formula & symmetry & system & theory & remark & static k value & observed \\
\hline
Na2LiRhH6 & P-3m1 & - & DFT-LDA & - & 6.8 & - \\
zinc monoselenide & P3m1, #156 & under biaxial strain of +2% in the (0001) plane & r²SCAN & - & 9.8 & unstrained ZnSe (phase not stated): static permittivity = 9.12 (298 K, at 10 kHz) \\
GaAl₃BP₅ & R3m, #160 & - & r²SCAN & doubtful & 10.3 & - \\
Sr₄P₂ClBr & P2/m, #10 & - & r²SCAN & - & 12.0 & - \\
RbLiZnTe₂ & P3m1, #156 & - & r²SCAN & doubtful & 9.6 & - \\
K₃RbCl₄ & Cmmm, #65 & - & r²SCAN & - & 4.9 & - \\
CrVO4-type indium orthovanadate & - & under biaxial strain of -1.5% in the (100) plane & r²SCAN & - & 8.8 & - \\
Be₂CdZn₂Te₅ & R3m, #160 & - & r²SCAN & - & 9.9 & - \\
Zn₃Al₃SbAs₂Se₃ & Cm, #8 & - & GGA-PBEsol & doubtful & 11.6 & - \\
SrGaAlTe₄ & P4/nbm, #125 & - & GGA-PBEsol & doubtful & 13.1 & - \\
Sr₂ZnO₂ClBr & I4mm, #107 & - & GAM & - & 12.7 & - \\
Lu₄SiGe₃O₁₄ & R3̄m, #166 & - & GGA-PBEsol & - & 19.7 & - \\